First-principles data

Re$_6$CoNi (No. 187) by r2SCAN (remark: doubtful: two programs disagree under PBEsol) -> refractive index at a wavelength of 589 nm 3.460, optical extinction coefficient at a wavelength of 589 nm 4.484, optical extinction coefficient at a wavelength of 193 nm 2.952
CsCl-type NiTi, P = 16 GPa by r2SCAN (remark: doubtful: two programs disagree under PBEsol) -> refractive index at a wavelength of 589 nm 2.131
W$_5$Mo$_7$ (No. 10), +1% (001) biaxial strain by PBEsol (remark: doubtful) -> refractive index at a wavelength of 589 nm 4.130
Ti$_2$Rh$_2$ZnGa (No. 12) by PBEsol (remark: doubtful: two programs disagree under PBEsol) -> refractive index at a wavelength of 589 nm 3.435
NbWAu$_8$ (No. 83) by r2SCAN (remark: doubtful: two programs disagree under PBEsol) -> refractive index at a wavelength of 589 nm 3.537, refractive index at a wavelength of 193 nm 1.227, optical extinction coefficient at a wavelength of 193 nm 2.142
TaNbRh$_6$ (No. 123) by PBEsol (remark: doubtful: two programs disagree under PBEsol) -> refractive index at a wavelength of 589 nm 4.554, optical extinction coefficient at a wavelength of 193 nm 2.272
MgSnTe$_2$ (No. 129) by r2SCAN (remark: doubtful) -> refractive index at a wavelength of 589 nm 3.412
Cu$_{10}$AlPt (No. 189) by PBEsol (remark: doubtful) -> refractive index at a wavelength of 589 nm 1.802
Mn$_2$IrCo$_2$PdGa$_2$ (No. 115), P = 8 GPa by r2SCAN (remark: doubtful: two programs disagree under PBEsol) -> refractive index at a wavelength of 589 nm 3.890, optical extinction coefficient at a wavelength of 589 nm 2.584
InB$_3$NP$_3$ (No. 6), P = 12 GPa by r2SCAN (remark: doubtful) -> refractive index at a wavelength of 589 nm 3.167, optical extinction coefficient at a wavelength of 589 nm 2.327
GeMg$_4$O$_5$ (No. 139), P = 20 GPa by r2SCAN (remark: doubtful) -> refractive index at a wavelength of 589 nm 1.930, optical extinction coefficient at a wavelength of 589 nm 0.556
RbBrI$_6$ (No. 166) by r2SCAN (remark: doubtful) -> refractive index at a wavelength of 589 nm 2.474, optical extinction coefficient at a wavelength of 589 nm 0.707